## C5H4N2O4Zn [P21/c, #14]
r²SCAN+rVV10 results
modulus of rigidity: 13.5 GPa
Young's modulus: 35.8 GPa
Poisson coefficient: 0.32
D_calc: 2.34 g/cm^3
bulk modulus under hydrostatic loading: 32.5 GPa
universal elastic anisotropy (A_U): 1.2

## BaSrTaN3 [C2/c]
HSE06 results
calculated minimum direct band gap: 2.29 eV
calculated E_g (with SOC): 2.28 eV
calculated direct band gap with SOC: 2.28 eV

## Na5VCl8 [Cmmm, #65]
r²SCAN+U+rVV10 results
minimum vanadium–chlorine bond distance d_min: 2.38 angstrom
minimum sodium–chlorine bond distance d_min: 2.72 angstrom

## C34H24N6O10Zn2 [P-1]
r²SCAN+rVV10 results
band gap pressure coefficient: 21.8 meV/GPa
calculated V(dE_g/dV): -0.31 eV
calculated hydrostatic deformation potential of the lowest direct gap (dE/d ln V): -0.17 eV
bulk modulus under hydrostatic loading: 14.3 GPa

## Mg3HfZr2N6 [C2/m, #12]
r²SCAN results
cohesive energy including spin-orbit coupling: 5.88 eV/atom

## V2MoSiO6 [P1, #1]
r²SCAN+U results
elastic stiffness C11: 335 GPa
elastic stiffness C12: 166 GPa
elastic stiffness C13: 153 GPa
elastic stiffness C22: 349 GPa
elastic stiffness C23: 165 GPa
elastic stiffness C33: 335 GPa

## Ba2Pd4ZnGa3 [P-4m2]
r²SCAN results
reflectivity at 450 nm: 47 %
reflectivity at 550 nm: 63 %
reflectivity at 633 nm: 63 %
reflectivity at 650 nm: 65 %

## BaSrBiMgO6 [F-43m, #216]
r²SCAN results
L* (CIELAB colour): 32
CIELAB a*: -4
yellowness (b*): -12
C* (CIELAB color): 13